{"formula": "Cu diffusion in bulk Al", "xc": "DFT-r2SCAN", "remark": "this method missed its lab check", "Em(Cu_Al–V_Al) [eV]": 0.65}